Calculated properties

AgIrAu₁₀ (P1̄) by HSE06 hybrid DFT (remark: doubtful: the cells may be in different spin or electronic states, so their differences needn't come from the stated change) → ΔH_mix relative to IrAu₅ (C2/m) and AgAu₅ (C2/m) 22.37 meV/atom